Calculated properties

crystal & space group & system & theory & remark & result \\
\hline
Y$_2$BiO$_2$ & #139 & -0.75% biaxial strain in the (001) plane & GGA-PBEsol & - & elastic strain energy 1.334 meV atom⁻¹; average in-plane stress (tensile positive) -1.476 GPa \\
cubic cadmium(II) telluride & - & +0.5% uniaxial strain along [111] & GGA-PBE & - & elastic strain energy 0.139 meV atom⁻¹; uniaxial stress (tension positive) 0.240 GPa \\
In$_6$PNAs$_4$ & #25 & -1.2% biaxial strain in the (001) plane & GGA-PBE & - & elastic strain energy 1.865 meV atom⁻¹; average in-plane stress (tensile positive) -0.942 GPa \\
ordered LiCl$_{0.75}$Br$_{0.25}$ & #65 & -3% uniaxial strain along [100] & GGA-PBE & - & elastic strain energy 3.162 meV atom⁻¹; uniaxial stress (tension positive) -1.711 GPa \\
wurtzite InN & P63mc & -1% biaxial strain in the (11-20) plane & GGA-PBEsol & - & elastic strain energy 2.179 meV atom⁻¹; average in-plane stress (tensile positive) -2.127 GPa \\
Au$_2$In$_3$Sb & #160 & +1% biaxial strain in the (0001) plane & GGA-PBE & doubtful & elastic strain energy 1.388 meV atom⁻¹ \\
MgZn$_2$O$_3$ & #8 & +2% uniaxial strain along [010] & rigid-ion Morse (force field) & - & elastic strain energy 1.299 meV atom⁻¹; uniaxial stress (tension positive) 1.750 GPa \\
ZrWTe$_8$ & #89 & +3.6% biaxial strain in the (001) plane & PET-MAD-S 1.6 (machine-learned potential) & - & elastic strain energy 17.80 meV atom⁻¹; average in-plane stress (tensile positive) 2.087 GPa \\
BiTe (bismuth monotelluride) & #166 & +1% biaxial strain in the (0001) plane & MACE-MPA-0 (machine-learned potential) & doubtful: it relaxed to a cell whose proportions differ from the given one's by over 8% & elastic strain energy 0.185 meV atom⁻¹; average in-plane stress (tensile positive) 0.094 GPa \\
Cd2O8SSe & #6 & +2% (001) biaxial strain & SevenNet-0 (machine-learned potential) & - & elastic strain energy 3.120 meV atom⁻¹; average in-plane stress (tensile positive) 1.800 GPa \\
Mg2Pt3O8 & R-3m & +3% biaxial strain in the (10-10) plane & GGA-PBEsol & - & elastic strain energy 15.04 meV atom⁻¹; average in-plane stress (tensile positive) 6.932 GPa \\
ordered PbSe$_{0.5}$Te$_{0.5}$ & #6 & -3% biaxial strain in the (010) plane & r²SCAN & doubtful & elastic strain energy 15.47 meV atom⁻¹ \\
Sn4GeS5Se5 & P3m1 & -3% biaxial strain in the (0001) plane & PET-OMat-S+D3(BJ) (machine-learned potential) & - & elastic strain energy 18.41 meV atom⁻¹; average in-plane stress (tensile positive) -4.327 GPa \\
SnO (tin(II) oxide) & - & two-dimensional crystal, +4.8% uniaxial strain along a shortest lattice vector & PET-OMAD-S (machine-learned potential) & - & elastic strain energy 0.397 meV atom⁻¹; σ$_{2D}$ (uniaxial, tensile positive) 0.140 N/m \\
spinel magnesium thioaluminate & - & +1% biaxial strain in the (001) plane, other dimensions held & GGA-PBE & - & elastic strain energy 1.982 meV atom⁻¹; average in-plane stress (tensile positive) 1.608 GPa \\
zinc-blende gallium mononitride & #216 & +0.8% uniaxial strain along [001] & Tersoff (force field) & - & elastic strain energy 0.368 meV atom⁻¹; uniaxial stress (tension positive) 1.305 GPa \\